Relaxed structures from a DFT study of these cases:
- MoCl5 adsorbed on a full inhibitor layer of bis(dimethylamino)dimethylsilane (bound by SiMe2(NMe2)2 → SiC4H12N* + C2H6N*; 1.3 per nm²) on bare cubic TaN(100), distorted
- the reaction MoCl5 → MoCl4* + Cl* at a full inhibitor layer of bis(dimethylamino)dimethylsilane (bound by SiMe2(NMe2)2 → SiC4H12N* + C2H6N*; 1.3 per nm²) on bare cubic TaN(100), distorted
- MoCl5 adsorbed on a full inhibitor layer of bis(dimethylamino)dimethylsilane (bound by SiMe2(NMe2)2 → SiC4H12N* + C2H6N*; 1.3 per nm²), less one molecule per cell, on bare cubic TaN(100), distorted

They can include metastable forms and reference structures, such as a clean host or a free molecule. Learned potentials proposed many of the starting structures, and made any amorphous part.

A slab (C12Cl5H36MoN52Si2Ta48, net moment 0.3 μB), relaxed in r2SCAN+rVV10 with the first 32 atoms held:
156
Lattice="12.4087 0 0 0 12.4087 0 0 0 22.5" pbc="T T F"
N 0 0 6
N 3.102 0 6
N 6.204 0 6
N 9.306 0 6
Ta 1.551 1.551 6
Ta 4.653 1.551 6
Ta 7.755 1.551 6
Ta 10.858 1.551 6
N 0 3.102 6
N 3.102 3.102 6
N 6.204 3.102 6
N 9.306 3.102 6
Ta 1.551 4.653 6
Ta 4.653 4.653 6
Ta 7.755 4.653 6
Ta 10.858 4.653 6
N 0 6.204 6
N 3.102 6.204 6
N 6.204 6.204 6
N 9.306 6.204 6
Ta 1.551 7.755 6
Ta 4.653 7.755 6
Ta 7.755 7.755 6
Ta 10.858 7.755 6
N 0 9.306 6
N 3.102 9.306 6
N 6.204 9.306 6
N 9.306 9.306 6
Ta 1.551 10.858 6
Ta 4.653 10.858 6
Ta 7.755 10.858 6
Ta 10.858 10.858 6
N 4.744 1.366 8.042
N 7.71 1.727 8.036
N 10.902 1.376 8.128
N 1.501 1.737 8.092
Ta 9.449 3.059 8.133
N 1.544 4.441 8.131
N 10.854 4.805 8.079
Ta 2.886 6.174 8.13
Ta 9.156 6.187 8.095
N 4.6 7.591 8.082
N 1.629 7.944 8.127
N 7.772 7.905 8.093
Ta 9.497 9.319 8.111
Ta 3.339 9.361 8.111
N 1.642 10.717 8.108
N 10.871 11.022 8.133
N 4.68 11.074 8.14
Ta 6.419 12.358 8.101
Ta 9.171 0.038 8.203
Ta 2.978 0.066 8.161
Ta 3.248 3.033 8.2
Ta 6.016 3.127 8.232
N 7.757 4.478 8.189
N 4.553 4.792 8.159
Ta 0.152 6.229 8.181
Ta 6.26 6.165 8.229
N 10.846 7.6 8.155
Ta 6.075 9.347 8.206
Ta 12.345 9.298 8.242
N 7.829 10.678 8.208
Ta 0.174 12.4 8.199
Ta 12.232 3.067 8.321
Ta 1.466 1.546 10.196
Ta 7.824 1.524 10.219
Ta 4.565 1.663 10.216
Ta 10.896 4.538 10.199
Ta 1.502 4.607 10.197
Ta 7.706 7.614 10.186
Ta 4.787 7.668 10.18
Ta 1.412 7.879 10.241
Ta 10.977 10.71 10.224
N 6.153 0.062 10.326
Ta 7.606 4.722 10.255
N 3.046 6.24 10.321
N 9.33 6.155 10.29
N 3.125 9.232 10.289
N 9.334 9.228 10.307
Ta 1.486 10.777 10.256
N 3.086 12.318 10.295
N 9.253 3.135 10.354
N 3.097 3.198 10.439
Ta 4.791 4.763 10.386
N 0.009 6.151 10.437
Ta 11.014 7.79 10.439
N 6.301 9.189 10.44
Ta 4.781 10.778 10.43
N 9.38 12.34 10.391
N 12.384 12.389 10.444
N 6.208 3.085 10.458
Ta 7.689 10.852 10.476
Ta 10.971 1.588 10.58
N 0.094 3.137 10.708
N 6.299 6.342 11.25
N 0.007 9.463 11.311
H 10.575 5.149 12.411
N 10.803 7.292 12.5
H 8.661 7.376 12.524
Mo 6.161 11.991 12.468
H 0.193 0.041 12.608
Cl 4.311 1.221 12.636
N 10.934 1.642 12.593
H 8.081 4.098 12.599
Cl 7.62 1.564 12.681
H 3.573 6.671 12.692
H 1.134 7.201 12.695
Cl 4.686 10.089 12.746
H 9.913 12.215 12.812
N 4.761 4.935 12.909
H 12.185 5.747 12.86
Si 6.265 5.914 12.934
Cl 7.961 10.482 12.869
H 1.85 0.563 12.971
H 12.061 3.387 12.957
H 2.67 5.198 13.035
C 11.125 5.981 12.959
H 2.499 8.318 12.996
H 9.514 8.842 12.977
Si 0.391 9.547 13.036
C 9.571 7.767 13.053
N 1.527 10.907 13.193
C 7.726 4.821 13.347
C 3.589 5.75 13.266
C 1.481 8.055 13.294
C 1.04 12.284 13.256
C 10.363 0.586 13.421
C 11.444 2.666 13.487
H 8.57 5.456 13.607
H 5.597 3.138 13.695
C 4.83 3.866 13.934
H 10.615 3.194 13.983
H 3.872 3.356 13.993
H 10.832 5.829 14.008
H 10.6 10.279 14.04
H 11.131 0.145 14.061
H 9.586 0.973 14.084
H 9.442 7.488 14.109
H 6.973 7.962 14.122
H 7.498 4.201 14.217
C 6.159 7.241 14.227
H 5.234 7.815 14.191
H 0.753 0.143 14.282
H 12.052 2.215 14.284
H 3.59 5.993 14.334
H 1.522 7.69 14.323
C 11.509 9.775 14.364
C 2.359 10.758 14.411
H 3.16 11.498 14.419
H 2.811 9.777 14.496
H 11.224 8.819 14.803
H 5.037 4.311 14.917
Cl 6.062 12.125 14.91
H 6.243 6.788 15.22
H 11.948 10.391 15.154
H 1.735 10.93 15.301

A slab (C12Cl5H36MoN52Si2Ta48, net moment 0.1 μB), relaxed in r2SCAN+rVV10 with the first 32 atoms held:
156
Lattice="12.4087 0 0 0 12.4087 0 0 0 22.5" pbc="T T F"
N 0 0 6
N 3.102 0 6
N 6.204 0 6
N 9.306 0 6
Ta 1.551 1.551 6
Ta 4.653 1.551 6
Ta 7.755 1.551 6
Ta 10.858 1.551 6
N 0 3.102 6
N 3.102 3.102 6
N 6.204 3.102 6
N 9.306 3.102 6
Ta 1.551 4.653 6
Ta 4.653 4.653 6
Ta 7.755 4.653 6
Ta 10.858 4.653 6
N 0 6.204 6
N 3.102 6.204 6
N 6.204 6.204 6
N 9.306 6.204 6
Ta 1.551 7.755 6
Ta 4.653 7.755 6
Ta 7.755 7.755 6
Ta 10.858 7.755 6
N 0 9.306 6
N 3.102 9.306 6
N 6.204 9.306 6
N 9.306 9.306 6
Ta 1.551 10.858 6
Ta 4.653 10.858 6
Ta 7.755 10.858 6
Ta 10.858 10.858 6
N 7.707 1.694 8.04
Ta 2.927 0.039 8.12
N 1.545 1.752 8.108
Ta 9.456 3.041 8.071
Ta 6.028 3.152 8.133
N 1.521 4.438 8.085
N 10.837 4.786 8.078
Ta 2.902 6.163 8.146
Ta 9.167 6.274 8.104
N 4.601 7.588 8.111
N 1.61 7.911 8.148
Ta 3.314 9.343 8.126
Ta 9.432 9.274 8.113
N 1.602 10.689 8.126
N 7.771 10.768 8.146
N 4.639 11.074 8.087
Ta 9.214 0.065 8.169
N 4.633 1.431 8.209
N 10.914 1.381 8.158
Ta 3.286 3.109 8.156
N 7.798 4.539 8.154
N 4.596 4.826 8.164
Ta 0.158 6.205 8.218
N 10.89 7.611 8.151
N 7.705 7.927 8.166
Ta 6.056 9.349 8.196
N 10.857 10.982 8.15
Ta 0.174 12.405 8.207
Ta 12.258 3.051 8.343
Ta 6.266 6.182 8.292
Ta 12.337 9.286 8.269
Ta 6.254 12.402 8.391
Ta 1.512 1.491 10.201
Ta 7.85 1.558 10.193
N 9.302 3.144 10.226
Ta 10.957 4.556 10.194
Ta 1.512 4.662 10.169
N 9.342 6.203 10.244
Ta 4.741 7.658 10.225
Ta 10.956 10.74 10.237
N 3.189 3.112 10.262
N 6.19 3.181 10.342
Ta 7.631 7.639 10.273
Ta 1.364 7.877 10.259
N 3.064 9.213 10.276
N 9.26 9.297 10.309
Ta 1.426 10.751 10.291
Ta 4.642 10.852 10.348
N 3.04 12.325 10.254
Ta 4.816 4.768 10.391
Ta 7.668 4.77 10.383
N 3.037 6.239 10.367
Ta 10.938 7.828 10.437
Ta 7.624 10.927 10.403
N 9.362 12.382 10.372
Ta 4.896 1.432 10.486
N 12.385 6.191 10.475
N 6.218 9.254 10.459
N 12.368 12.403 10.459
Ta 10.968 1.678 10.583
N 0.168 3.136 10.684
N 6.194 6.352 11.342
N 12.385 9.41 11.345
N 6.708 0.972 11.662
H 10.593 5.227 12.387
H 8.493 7.136 12.456
N 10.624 7.378 12.482
N 10.825 1.884 12.567
H 3.531 7.786 12.644
H 9.309 0.417 12.714
Cl 3.704 1.243 12.738
Cl 8.197 4.353 12.699
H 2.737 5.471 12.713
Cl 4.23 10.342 12.686
Mo 5.714 12.21 12.656
H 11.996 12.205 12.743
N 4.701 4.654 12.82
H 9.103 8.77 12.847
H 12.117 5.96 12.927
Cl 7.703 10.788 12.868
H 5.978 2.929 13.048
H 12.316 3.317 12.986
H 2.826 3.709 12.965
C 11.038 6.089 12.961
Si 5.582 6.224 12.99
H 1.304 7.32 13.048
C 9.311 7.714 12.965
H 1.099 0.63 13.088
Si 0.114 9.53 13.12
C 3.273 4.67 13.224
C 9.791 1.177 13.321
N 1.187 10.939 13.327
C 4.248 7.451 13.393
C 0.456 12.203 13.391
C 11.519 2.77 13.486
H 9.021 1.873 13.675
C 5.385 3.6 13.658
H 10.27 10.556 13.661
C 0.982 8.03 13.82
H 4.71 8.329 13.833
H 10.814 3.483 13.931
H 10.686 5.907 13.985
H 9.186 7.452 14.023
H 10.226 0.685 14.201
H 4.636 3.024 14.189
H 3.663 6.968 14.179
C 11.038 9.968 14.167
H 11.956 2.197 14.315
H 3.164 4.818 14.304
H 0.118 0.002 14.415
H 6.042 4.059 14.394
H 1.86 8.284 14.406
C 6.612 6.455 14.529
H 0.289 7.489 14.464
H 6.936 7.5 14.541
C 2.025 10.918 14.54
H 10.559 9.089 14.589
H 2.656 10.04 14.599
H 2.677 11.792 14.562
H 7.475 5.815 14.666
H 11.397 10.583 14.999
Cl 5.684 12.36 15.049
H 5.935 6.337 15.383
H 1.388 10.95 15.438

A slab (C6Cl5H18MoN50SiTa48, net moment 0.3 μB), relaxed in r2SCAN+rVV10 with the first 32 atoms held:
129
Lattice="12.4087 0 0 0 12.4087 0 0 0 22.5" pbc="T T F"
N 0 0 6
N 3.102 0 6
N 6.204 0 6
N 9.306 0 6
Ta 1.551 1.551 6
Ta 4.653 1.551 6
Ta 7.755 1.551 6
Ta 10.858 1.551 6
N 0 3.102 6
N 3.102 3.102 6
N 6.204 3.102 6
N 9.306 3.102 6
Ta 1.551 4.653 6
Ta 4.653 4.653 6
Ta 7.755 4.653 6
Ta 10.858 4.653 6
N 0 6.204 6
N 3.102 6.204 6
N 6.204 6.204 6
N 9.306 6.204 6
Ta 1.551 7.755 6
Ta 4.653 7.755 6
Ta 7.755 7.755 6
Ta 10.858 7.755 6
N 0 9.306 6
N 3.102 9.306 6
N 6.204 9.306 6
N 9.306 9.306 6
Ta 1.551 10.858 6
Ta 4.653 10.858 6
Ta 7.755 10.858 6
Ta 10.858 10.858 6
Ta 9.174 0.036 8.116
N 4.575 1.402 8.108
N 10.858 1.407 8.143
N 7.766 1.728 8.112
N 1.565 1.767 8.129
Ta 9.465 3.123 8.107
N 1.534 4.476 8.103
N 4.728 4.849 8.051
N 10.877 4.834 8.12
Ta 6.435 6.215 8.092
Ta 9.134 6.205 8.14
N 4.696 7.564 8.056
N 10.869 7.589 8.131
N 1.634 7.898 8.124
Ta 9.469 9.294 8.108
N 1.616 10.67 8.078
N 7.796 10.707 8.144
N 10.858 11.017 8.145
N 4.577 11.051 8.091
Ta 0.154 0.006 8.162
Ta 2.875 0.019 8.154
Ta 6.282 0.004 8.206
Ta 6.06 3.115 8.23
Ta 3.281 3.163 8.177
N 7.76 4.487 8.188
Ta 0.161 6.219 8.219
Ta 2.982 6.155 8.154
N 7.78 7.94 8.183
Ta 3.31 9.288 8.217
Ta 6.075 9.304 8.218
Ta 12.362 9.315 8.222
Ta 12.259 3.085 8.305
Ta 7.648 1.425 10.217
Ta 4.805 1.461 10.223
Ta 1.487 1.591 10.206
Ta 4.619 4.527 10.236
Ta 10.949 4.588 10.209
Ta 1.451 4.666 10.207
Ta 1.433 7.822 10.23
Ta 4.615 7.896 10.247
Ta 10.984 7.851 10.226
Ta 10.989 10.77 10.218
Ta 4.804 10.965 10.217
Ta 7.641 10.97 10.235
N 9.296 3.077 10.264
N 3.058 6.244 10.33
N 6.097 6.21 10.336
N 9.439 6.229 10.298
N 9.337 9.344 10.316
Ta 1.484 10.763 10.325
N 3.084 12.406 10.346
N 9.322 12.393 10.34
N 12.388 0.004 10.447
N 3.091 3.027 10.41
N 3.11 9.381 10.436
Ta 10.927 1.643 10.518
N 6.28 3.093 10.472
Ta 7.744 4.723 10.479
Ta 7.772 7.661 10.487
N 6.29 9.316 10.472
N 12.393 6.212 10.603
N 0.075 3.137 10.716
N 6.2 0 10.966
N 12.305 9.277 11.25
N 10.688 1.685 12.523
Mo 6.626 6.183 12.479
H 8.556 1.657 12.707
Cl 4.713 4.531 12.699
Cl 4.782 7.858 12.718
N 1.521 10.895 12.691
Cl 8.35 4.499 12.807
Cl 8.339 7.888 12.826
H 9.338 0.082 12.911
H 1.676 0.582 12.9
H 2.075 7.617 12.853
Si 0.372 9.502 12.91
H 3.299 9.756 12.929
H 0.006 12.393 12.895
H 3.518 11.519 12.966
C 9.461 1.15 13.104
H 12.373 2.81 13.093
C 1.016 12.177 13.234
C 2.869 10.69 13.27
C 11.421 2.476 13.503
C 1.267 7.981 13.503
H 0.537 7.172 13.604
H 10.816 10.808 13.714
H 10.851 3.363 13.815
C 11.404 9.956 14.066
H 9.434 1.316 14.184
H 10.721 9.108 14.163
H 1.045 12.165 14.329
H 11.621 1.888 14.408
H 2.826 10.685 14.365
H 1.738 8.131 14.479
Cl 6.52 6.162 14.894
H 11.776 10.199 15.065

A slab (C6Cl5H18MoN50SiTa48, net moment 0.6 μB), relaxed in r2SCAN+rVV10 with the first 32 atoms held:
129
Lattice="12.4087 0 0 0 12.4087 0 0 0 22.5" pbc="T T F"
N 0 0 6
N 3.102 0 6
N 6.204 0 6
N 9.306 0 6
Ta 1.551 1.551 6
Ta 4.653 1.551 6
Ta 7.755 1.551 6
Ta 10.858 1.551 6
N 0 3.102 6
N 3.102 3.102 6
N 6.204 3.102 6
N 9.306 3.102 6
Ta 1.551 4.653 6
Ta 4.653 4.653 6
Ta 7.755 4.653 6
Ta 10.858 4.653 6
N 0 6.204 6
N 3.102 6.204 6
N 6.204 6.204 6
N 9.306 6.204 6
Ta 1.551 7.755 6
Ta 4.653 7.755 6
Ta 7.755 7.755 6
Ta 10.858 7.755 6
N 0 9.306 6
N 3.102 9.306 6
N 6.204 9.306 6
N 9.306 9.306 6
Ta 1.551 10.858 6
Ta 4.653 10.858 6
Ta 7.755 10.858 6
Ta 10.858 10.858 6
N 7.637 7.934 8.049
Ta 9.175 0.038 8.107
N 4.603 1.419 8.089
N 10.855 1.407 8.149
N 7.765 1.738 8.095
N 1.545 1.764 8.115
Ta 9.475 3.126 8.11
Ta 3.307 3.162 8.116
N 1.556 4.457 8.1
N 10.855 4.849 8.141
Ta 2.978 6.162 8.149
Ta 6.382 6.161 8.112
N 4.7 7.572 8.052
N 10.949 7.589 8.124
N 1.617 7.904 8.112
N 1.619 10.682 8.081
N 7.801 10.692 8.146
N 10.814 10.954 8.14
N 4.543 11.083 8.105
Ta 2.866 0.024 8.159
Ta 6.28 0.009 8.197
Ta 6.075 3.154 8.196
N 7.817 4.522 8.212
N 4.679 4.842 8.238
Ta 0.176 6.206 8.221
Ta 9.167 6.28 8.166
Ta 9.395 9.2 8.172
Ta 3.296 9.296 8.219
Ta 6.016 9.344 8.185
Ta 12.372 9.318 8.229
Ta 0.134 12.403 8.179
Ta 12.253 3.088 8.316
Ta 7.652 1.405 10.198
Ta 4.78 1.469 10.2
Ta 1.457 1.556 10.195
Ta 10.955 4.594 10.216
Ta 1.481 4.697 10.198
Ta 1.434 7.82 10.234
Ta 7.917 7.763 10.247
Ta 10.985 7.837 10.231
Ta 4.599 7.913 10.237
Ta 10.946 10.751 10.223
Ta 4.782 11.006 10.218
Ta 7.597 10.976 10.237
N 3.12 3.069 10.264
N 9.286 3.079 10.257
N 3.075 6.24 10.341
N 9.388 6.173 10.344
Ta 1.458 10.781 10.331
N 9.307 12.392 10.346
N 3.054 0.015 10.37
N 6.226 6.354 10.354
N 6.245 9.341 10.425
N 3.086 9.394 10.436
N 9.314 9.374 10.419
N 12.346 -0.001 10.451
N 6.23 3.01 10.471
Ta 7.644 4.635 10.482
Ta 4.824 4.677 10.487
Ta 10.933 1.677 10.563
N 12.391 6.217 10.633
N 0.117 3.154 10.688
N 6.198 0.022 10.968
N 12.322 9.251 11.248
Mo 6.271 5.88 12.535
N 10.805 1.773 12.568
H 9.356 0.236 12.715
Cl 8.008 7.681 12.714
Cl 4.654 7.763 12.718
N 1.485 10.907 12.705
Cl 7.99 4.186 12.836
Cl 4.468 4.258 12.848
H 12.387 0.003 12.912
H 1.647 0.595 12.914
Si 0.333 9.51 12.916
H 3.26 9.76 12.935
H 12.253 3.249 12.999
H 2.04 7.646 12.984
H 3.484 11.522 12.983
C 0.987 12.19 13.25
C 9.81 1.018 13.323
C 2.833 10.694 13.282
C 11.451 2.699 13.487
H 10.682 10.766 13.54
C 1.217 8.027 13.601
H 9.015 1.677 13.697
H 0.495 7.214 13.718
H 10.723 3.416 13.896
C 11.288 9.967 13.973
H 10.64 9.09 14.067
H 10.274 0.548 14.202
H 11.875 2.158 14.345
H 1.02 12.179 14.345
H 2.79 10.681 14.376
H 1.658 8.225 14.583
Cl 6.302 5.982 14.943
H 11.578 10.275 14.981

A slab (C6Cl5H18MoN50SiTa48, net moment 0.4 μB), relaxed in r2SCAN+rVV10 with the first 32 atoms held:
129
Lattice="12.4087 0 0 0 12.4087 0 0 0 22.5" pbc="T T F"
N 0 0 6
N 3.102 0 6
N 6.204 0 6
N 9.306 0 6
Ta 1.551 1.551 6
Ta 4.653 1.551 6
Ta 7.755 1.551 6
Ta 10.858 1.551 6
N 0 3.102 6
N 3.102 3.102 6
N 6.204 3.102 6
N 9.306 3.102 6
Ta 1.551 4.653 6
Ta 4.653 4.653 6
Ta 7.755 4.653 6
Ta 10.858 4.653 6
N 0 6.204 6
N 3.102 6.204 6
N 6.204 6.204 6
N 9.306 6.204 6
Ta 1.551 7.755 6
Ta 4.653 7.755 6
Ta 7.755 7.755 6
Ta 10.858 7.755 6
N 0 9.306 6
N 3.102 9.306 6
N 6.204 9.306 6
N 9.306 9.306 6
Ta 1.551 10.858 6
Ta 4.653 10.858 6
Ta 7.755 10.858 6
Ta 10.858 10.858 6
Ta 9.18 0.037 8.116
N 4.574 1.403 8.106
N 10.857 1.41 8.145
N 7.762 1.726 8.108
N 1.56 1.769 8.129
Ta 9.458 3.123 8.107
N 1.528 4.473 8.1
N 10.875 4.833 8.12
N 4.722 4.851 8.051
Ta 6.431 6.215 8.094
Ta 9.134 6.207 8.138
N 4.69 7.563 8.057
N 10.872 7.59 8.13
N 1.632 7.9 8.122
Ta 9.465 9.292 8.107
N 1.614 10.672 8.079
N 7.794 10.708 8.143
N 10.857 11.015 8.147
N 4.575 11.051 8.092
Ta 0.154 0.008 8.166
Ta 2.873 0.02 8.156
Ta 6.28 0.001 8.205
Ta 6.054 3.118 8.226
Ta 3.279 3.164 8.178
N 7.757 4.49 8.189
Ta 0.162 6.218 8.216
Ta 2.976 6.155 8.153
N 7.776 7.94 8.185
Ta 3.31 9.288 8.217
Ta 6.072 9.303 8.219
Ta 12.36 9.319 8.225
Ta 12.251 3.081 8.316
Ta 7.641 1.423 10.21
Ta 4.802 1.457 10.223
Ta 1.486 1.586 10.207
Ta 4.621 4.528 10.235
Ta 10.946 4.59 10.209
Ta 1.453 4.671 10.203
Ta 1.431 7.828 10.229
Ta 4.618 7.898 10.247
Ta 10.981 7.855 10.223
Ta 10.987 10.773 10.219
Ta 4.802 10.97 10.218
Ta 7.637 10.967 10.234
N 9.293 3.077 10.261
N 3.054 6.247 10.329
N 6.092 6.21 10.338
N 9.434 6.229 10.299
N 9.334 9.347 10.317
Ta 1.481 10.764 10.329
N 12.382 0.01 10.445
N 3.089 3.029 10.409
N 3.11 9.384 10.437
N 3.081 12.407 10.353
N 9.316 12.399 10.352
N 6.276 3.088 10.469
Ta 7.742 4.72 10.475
Ta 7.771 7.656 10.486
N 6.288 9.318 10.475
Ta 10.927 1.662 10.563
N 12.392 6.216 10.595
N 0.085 3.143 10.709
N 6.202 0.002 10.972
N 12.3 9.275 11.247
Mo 6.625 6.169 12.486
N 10.798 1.74 12.568
H 9.258 0.289 12.702
Cl 4.713 4.522 12.7
Cl 4.785 7.847 12.722
N 1.514 10.885 12.696
Cl 8.342 4.469 12.8
H 2.055 7.586 12.792
Cl 8.334 7.879 12.827
H 1.647 0.575 12.907
Si 0.372 9.485 12.906
H 3.298 9.754 12.928
H 12.397 12.37 12.909
H 12.337 3.113 13.022
H 3.507 11.517 12.978
C 1.001 12.161 13.245
C 9.749 1.046 13.312
C 2.863 10.683 13.276
C 11.515 2.592 13.507
C 1.278 7.961 13.473
H 0.545 7.16 13.608
H 8.991 1.753 13.676
H 10.765 10.712 13.697
H 10.842 3.333 13.959
C 11.402 9.907 14.071
H 10.172 0.551 14.197
H 10.766 9.027 14.205
H 11.921 1.991 14.333
H 1.036 12.148 14.339
H 1.794 8.108 14.427
H 2.818 10.669 14.37
Cl 6.539 6.138 14.9
H 11.771 10.203 15.057

A slab (C6Cl5H18MoN50SiTa48, net moment 0.5 μB), relaxed in r2SCAN+rVV10 with the first 32 atoms held:
129
Lattice="12.4087 0 0 0 12.4087 0 0 0 22.5" pbc="T T F"
N 0 0 6
N 3.102 0 6
N 6.204 0 6
N 9.306 0 6
Ta 1.551 1.551 6
Ta 4.653 1.551 6
Ta 7.755 1.551 6
Ta 10.858 1.551 6
N 0 3.102 6
N 3.102 3.102 6
N 6.204 3.102 6
N 9.306 3.102 6
Ta 1.551 4.653 6
Ta 4.653 4.653 6
Ta 7.755 4.653 6
Ta 10.858 4.653 6
N 0 6.204 6
N 3.102 6.204 6
N 6.204 6.204 6
N 9.306 6.204 6
Ta 1.551 7.755 6
Ta 4.653 7.755 6
Ta 7.755 7.755 6
Ta 10.858 7.755 6
N 0 9.306 6
N 3.102 9.306 6
N 6.204 9.306 6
N 9.306 9.306 6
Ta 1.551 10.858 6
Ta 4.653 10.858 6
Ta 7.755 10.858 6
Ta 10.858 10.858 6
Ta 9.171 0.037 8.121
N 4.572 1.404 8.106
N 10.851 1.407 8.149
N 7.761 1.728 8.112
N 1.553 1.77 8.131
Ta 9.46 3.12 8.107
N 1.527 4.48 8.103
N 4.72 4.849 8.051
N 10.867 4.836 8.126
Ta 2.977 6.162 8.149
Ta 6.43 6.218 8.092
Ta 9.123 6.209 8.139
N 4.693 7.569 8.057
N 10.863 7.591 8.129
N 1.623 7.899 8.133
Ta 9.465 9.296 8.109
N 1.608 10.673 8.081
N 7.791 10.707 8.138
N 4.57 11.054 8.094
Ta 0.146 0.008 8.162
Ta 2.868 0.02 8.153
Ta 6.276 0.006 8.205
Ta 6.055 3.117 8.229
Ta 3.271 3.163 8.173
N 7.756 4.488 8.186
Ta 0.15 6.221 8.227
N 7.773 7.945 8.183
Ta 3.3 9.292 8.217
Ta 6.068 9.309 8.217
Ta 12.354 9.317 8.224
N 10.852 11.017 8.157
Ta 12.244 3.085 8.311
Ta 7.638 1.426 10.212
Ta 4.794 1.468 10.221
Ta 1.485 1.587 10.206
Ta 4.607 4.527 10.235
Ta 10.935 4.602 10.211
Ta 1.442 4.685 10.207
Ta 1.422 7.822 10.234
Ta 4.592 7.899 10.248
Ta 10.969 7.859 10.228
Ta 10.977 10.783 10.223
Ta 4.792 10.968 10.218
Ta 7.632 10.967 10.23
N 9.285 3.084 10.262
N 3.047 6.249 10.334
N 6.084 6.216 10.337
N 9.422 6.234 10.296
N 9.323 9.35 10.317
Ta 1.471 10.766 10.328
N 3.075 0.001 10.351
N 12.375 0.016 10.445
N 3.083 3.031 10.408
N 3.094 9.387 10.44
N 9.31 12.401 10.356
N 6.27 3.092 10.476
Ta 7.726 4.719 10.481
Ta 7.757 7.665 10.492
N 6.275 9.315 10.471
Ta 10.921 1.666 10.561
N 12.377 6.221 10.614
N 0.076 3.148 10.7
N 6.194 0.004 10.96
N 12.298 9.274 11.251
Mo 6.617 6.182 12.474
N 10.796 1.748 12.566
H 9.198 0.362 12.703
Cl 4.696 4.537 12.696
Cl 4.768 7.856 12.716
N 1.504 10.893 12.698
Cl 8.34 4.491 12.805
Cl 8.335 7.883 12.828
H 1.651 0.581 12.911
H 2.072 7.624 12.882
Si 0.356 9.498 12.913
H 3.284 9.755 12.934
H 12.395 12.387 12.907
H 12.399 3.046 13.016
H 3.5 11.518 12.973
C 0.997 12.172 13.245
C 9.725 1.094 13.314
C 2.852 10.689 13.277
C 11.535 2.59 13.496
C 1.252 7.984 13.518
H 0.526 7.171 13.612
H 9 1.83 13.688
H 10.74 10.743 13.653
H 10.895 3.387 13.899
C 11.371 9.944 14.051
H 10.132 0.574 14.193
H 10.731 9.068 14.189
H 1.028 12.157 14.34
H 11.883 2 14.355
H 2.809 10.681 14.371
H 1.705 8.141 14.501
Cl 6.502 6.167 14.888
H 11.726 10.255 15.037
